First-principles data

AlSiP [P3m1] (-3% uniaxial strain along [0001]) was studied in GW (G0W0 from r2SCAN), where its calculated Eg (direct) equals 2.493 eV.